Nb2SeS3 (P-3m1) / LDA (remark: doubtful: it includes the strain energy of another functional's geometry) / alloy formation enthalpy from the P-3m1 parent compounds NbSe2 and NbS2: -0.648 meV/atom